According to PBEsol, rhombohedral YScAl2N4 (space group R-3m, no. 166) has a calculated largest eigenvalue gap in the neighborhood of the Fermi level of 0.459 eV and a calculated E_gap (HOMO-LUMO) of 0.459 eV.
According to PBE, orthorhombic Ti2N2S (space group Cmc21, no. 36) has an electron effective mass of 0.96 m₀.
At the PBEsol level, TiCoSi (space group Pnma) shows an average DOS within approximately ±0.4 eV of the Fermi level of 0.759 states/eV per atom.
According to PBEsol, a neutral vacant Si site in wurtzite SiC (48-atom cell) has a total spin moment m_s of the cell of 2 Bohr magnetons and a maximum local spin moment of 0.255 Bohr magnetons.
At the PBE level, the (100) surface plane of rutile MoO2 (4.7 Å film) (remark: doubtful: the cells may be in different spin or electronic states, so their differences needn't come from the stated change) shows an average DOS within approximately ±0.2 eV of the Fermi level of 0.715 states/eV per atom, an electron spin polarization in an energy window around E_F of -4.37 % and a maximum local spin moment of 1.292 Bohr magnetons.
At the PBE+D4 level, neutral O in an interstitial position in monoclinic Hg2ZnTe3 (space group C2, no. 5) (24-atom cell, from the pure elements) (remark: doubtful: it includes the strain energy of another functional's geometry) shows an E_f of -1.16 eV.
According to PBE+rVV10L, the (110) surface plane of orthorhombic IrCuAl2 (space group Cmme, no. 67) (8.7 Å film) has an electron work function of 4.79 eV.
At the MACE-MPA-0+D3(BJ) (machine-learned potential) level, a sheet of monoclinic Sn2S3Se (space group Pm, no. 6) (2 layers) shows a cleavage energy of 0.36 J/m2.
According to SCAN, Hf3CN2 (space group P-3m1) has an average DOS within approximately ±0.4 eV of the Fermi level of 0.260 states/eV per atom.
According to r2SCAN, the (010) surface plane of orthorhombic Ti2CN (space group Cmmm, no. 65) (17.0 Å film) has an E_surf of 1.57 J/m2.
According to PBEsol, HfZrTaN3 (space group C2) has an a-axis lattice constant of 5.467 Å, a lattice constant b of 9.505 Å, a c-axis lattice parameter of 3.162 Å, a crystal density of 12.20 g/cm3, an avg. NN distance r_NN of 2.214 Å and a mean nearest-neighbour (NN) distance of tantalum for a coordination number of 6 of 2.230 Å.
At the PBEsol level, Hf3ZrTi2N6 (space group Pm) shows a crystal density of 10.34 g/cm3, an avg. NN distance r_NN of 2.177 Å, an a-axis lattice constant of 5.409 Å, a lattice constant b of 3.131 Å, a c-axis lattice parameter of 7.650 Å and a β (conventional cell) of 90.15 degrees.
At the PBE level, the (11-20) surface of Nb2MoCN2 (space group P-6m2) (4.4 Å film) shows an avg. NN distance r_NN of 2.088 Å, a separation of the film's two opposite outermost atomic planes of 2.853 Å and a shortest interatomic distance of 2.010 Å.
At the PBEsol level, the (110) surface plane of cubic Cr3Si (space group Fm-3m, no. 225) (8.0 Å film) (remark: doubtful) shows an E_surf of 2.77 J/m2.
At the r2SCAN level, a neutral Ge vacancy (site 3 of 4) in Ge2Si5 (space group Cm) (42-atom cell) (remark: doubtful) shows a total spin moment m_s of the cell of 0.250 Bohr magnetons and a maximum local spin moment of 0.033 Bohr magnetons.
At the r2SCAN level, monoclinic Hf5Al2C3 (space group C2/m, no. 12) shows an average DOS within approximately ±0.4 eV of the Fermi level of 0.265 states/eV per atom.
At the PBE level, a neutral vacant As site (site 7 of 7) in triclinic InGaAl5As7 (space group P1, no. 1) (28-atom cell) shows an average outward displacement of the defect's nearest neighbors of -0.162 Å and a largest atomic shift in the host crystal of 0.515 Å.
At the r2SCAN+rVV10 level, SrPd4Pt (space group Cmmm) shows an average DOS within approximately ±0.4 eV of the Fermi level of 0.747 states/eV per atom.
At the PBEsol level, Sn substituting for Sb in CuAu-ordered Ga2AsSb (space group P-4m2) (under +2.4% of biaxial strain in the (001) plane, 12.5% Sn) shows an a-axis lattice constant of 4.278 Å, a c-axis lattice parameter of 5.745 Å, a mean dopant–neighbour distance over the 4 closest atoms of 2.599 Å and a lattice volume change on a per-atom basis of 0.139 %.
According to PET-MAD-S 1.6 (machine-learned potential), the (110) surface plane of tetragonal Hf2ZrTi2N5 (space group I4/mmm, no. 139) (4.4 Å film) has an E_surf of 1.51 J/m2.
According to r2SCAN, a substitutional Nb impurity at the Mo site in beta-MoSi2 (1 in 9) has an a-axis lattice constant of 4.614 Å, a c-axis lattice parameter of 6.560 Å, a mean dopant–neighbour distance over the 10 closest atoms of 2.637 Å and a lattice volume change on a per-atom basis of 0.966 %.
According to PBE, orthorhombic PdNiGe2 (space group Pmn21, no. 31) has an a-axis lattice constant of 3.554 Å, a lattice constant b of 5.629 Å, a c-axis lattice parameter of 6.098 Å, a crystal density of 8.450 g/cm3, an avg. NN distance r_NN of 2.440 Å and a shortest interatomic distance of 2.430 Å.
According to WC, a sheet of CdMnCl4 has an electron affinity χ of 4.16 eV.
At the LDA level, a substitutional Br impurity at the S site in trigonal MoSTe (space group P-3m1, no. 164) (1 in 8) (remark: doubtful: it includes the strain energy of another functional's geometry) shows a substitution energy of 0.81 eV.